Simulation summary

Crystal	Symmetry	System	Functional	Remark	E_seg at the site nearest the fault plane, negative for binding [eV]	Minimum segregation energy among sites near the fault, negative if attractive [eV]
Nb (niobium metal)	Im-3m	Ir solute atom at an Nb lattice site, coherent TB on (112),, after sliding sideways from the ideal structure	PBEsol on r2SCAN geometries	not checked against measurements	0.165	0.128